Simulation summary

According to PBE, a neutral O vacancy in MgNiO2 (R-3m) (28-atom cell) has a mean radial displacement of the defect's first coordination shell (positive outward) of -0.021 Å and a largest displacement magnitude among host-lattice atoms of 0.150 Å. According to r2SCAN, a neutral missing Ti atom (VTi) in TiMgO3 (C2/m) (30-atom cell) has a mean radial displacement of the defect's first coordination shell (positive outward) of 0.213 Å and a largest displacement magnitude among host-lattice atoms of 0.624 Å. According to PBE, a neutral Si vacancy (site 1 of 3) in open-framework Si (Si24) (Cmcm) (36-atom cell) has a mean radial displacement of the defect's first coordination shell (positive outward) of -0.152 Å and a largest displacement magnitude among host-lattice atoms of 0.408 Å. At the PBEsol level, a neutral Pt-on-Ni antisite in PtNi2 (Immm) (27-atom cell) shows a mean radial displacement of the defect's first coordination shell (positive outward) of 0.031 Å and a largest displacement magnitude among host-lattice atoms of 0.081 Å. According to r2SCAN, a neutral missing C atom (VC) in AlZr2C MAX phase (P63/mmc) (32-atom cell) has a mean radial displacement of the defect's first coordination shell (positive outward) of 0.069 Å and a largest displacement magnitude among host-lattice atoms of 0.070 Å. At the r2SCAN+D3(BJ) level, a neutral missing Sb atom (VSb) (site 2 of 4) in Sb4Se3Te3 (P1) (30-atom cell) shows a mean radial displacement of the defect's first coordination shell (positive outward) of -0.043 Å and a largest displacement magnitude among host-lattice atoms of 0.324 Å. According to PBE, a neutral Ge vacancy in rutile GeO2 (P42/mnm) (24-atom cell) has a mean radial displacement of the defect's first coordination shell (positive outward) of 0.077 Å and a largest displacement magnitude among host-lattice atoms of 0.098 Å. According to PBE+D3(BJ), a neutral S-on-Se antisite (site 2 of 5) in Sn3SSe5 (P3m1) (36-atom cell) has a mean radial displacement of the defect's first coordination shell (positive outward) of -0.023 Å and a largest displacement magnitude among host-lattice atoms of 0.037 Å. At the r2SCAN level, a neutral Hf vacancy in HfTiO4 (P21/m) (24-atom cell) shows a mean radial displacement of the defect's first coordination shell (positive outward) of 0.182 Å and a largest displacement magnitude among host-lattice atoms of 0.611 Å. According to r2SCAN, a neutral Hf vacancy (3-fold site) in Hf2Mo2C3 (R3m) (28-atom cell) has a mean radial displacement of the defect's first coordination shell (positive outward) of -0.064 Å and a largest displacement magnitude among host-lattice atoms of 0.166 Å. According to r2SCAN, neutral antisite Al on the Ir sublattice (AlIr) in IrAl (R-3m) (32-atom cell) has a mean radial displacement of the defect's first coordination shell (positive outward) of 0.014 Å and a largest displacement magnitude among host-lattice atoms of 0.072 Å. According to LDA, neutral antisite Al on the P sublattice (AlP) (site 1 of 2) in Al2AsP (P3m1) (32-atom cell) has a mean radial displacement of the defect's first coordination shell (positive outward) of 0.154 Å and a largest displacement magnitude among host-lattice atoms of 0.213 Å. At the PBEsol level, a neutral missing Si atom (VSi) in SiGe2N4 (P21/m) (28-atom cell) shows a mean radial displacement of the defect's first coordination shell (positive outward) of 0.048 Å and a largest displacement magnitude among host-lattice atoms of 0.227 Å. At the PBEsol level, a neutral missing Hf atom (VHf) in MoHfN2 (P-6m2) (32-atom cell) shows a mean radial displacement of the defect's first coordination shell (positive outward) of -0.026 Å and a largest displacement magnitude among host-lattice atoms of 0.143 Å. At the PBE level, a neutral missing Te atom (VTe) (site 2 of 5) in ZnHg4Te5 (Cm) (30-atom cell) shows a mean radial displacement of the defect's first coordination shell (positive outward) of 0.122 Å and a largest displacement magnitude among host-lattice atoms of 2.067 Å. At the PBEsol level, a neutral missing N atom (VN) (site 5 of 5) in Zr4Hf2CN5 (P3m1) (36-atom cell) shows a mean radial displacement of the defect's first coordination shell (positive outward) of 0.062 Å and a largest displacement magnitude among host-lattice atoms of 0.069 Å.